Simulation summary

| Compound | Space group | Functional | Magnetic moment per atom [Bohr magnetons per atom] |
|---|---|---|---|
| Ni3Sn-type ZrNi₃ | - | r²SCAN | 0.00 |
| Br1 C1 Th1 | C2/m, No. 12 | r2SCAN+rVV10 | 0.00 |
| Ag1 S4 Sb1 Tl2 | C2/c, No. 15 | r2SCAN+rVV10 | 0.00 |
| Cs1 O4 Tl1 W1 | Cm, No. 8 | HSEsol | 0.00 |